Calculated properties

Compound  Space group  System  Method  Defect formation enthalpy ΔHf [eV]
Sc6InN7  C2/m  neutral missing Sc atom (v_Sc) (site 1 of 3), 28-atom supercell, referenced to the pure elements  SevenNet-l3i5 (machine-learned potential)  7.62